AlAs, arsenic-site vacancy (VAs), total magnetization (μB): 1 for q = 0, 0 for q = -1 | hybrid DFT (HSE06) (remark: one charge is never the lowest (negative U); such barriers missed their lab check, and real ones can be far lower) | classical electron trapping barrier from configuration-coordinate potential energy curves, defect charge 0 before capture 0.05 eV | Marcus barrier for electron capture in charge state 0 0.07 eV | Marcus barrier height for hole trapping at the defect with charge -1 0.24 eV